Calculated properties

bare W(110) versus β-Si3N4(0001) with 6.0 OH and 6.0 NH per nm², initial uptake of tetrakis(dimethylamido)hafnium after the inhibitor bis(dimethylamino)dimethylsilane (100 Pa; a layer with a one-molecule gap in each cell wherever it stays), precursor at 10 Pa by transition-state theory on r2SCAN+rVV10 (no better than guessing on published processes) (remark: this method missed its lab check on sticking probabilities; first steps on ideal surfaces, not a film's selectivity; the slab has a lower form; this approach missed its lab check on selectivity; uptake on W(110) may be too high; uptake on hydroxylated Si3N4 may be too high) → orders of magnitude in uptake-rate ratio, W(110) over hydroxylated Si3N4, at 150 °C 0.0, orders of magnitude in uptake-rate ratio, W(110) over hydroxylated Si3N4, at 250 °C 0.0, orders of magnitude in uptake-rate ratio, W(110) over hydroxylated Si3N4, at 350 °C 0.1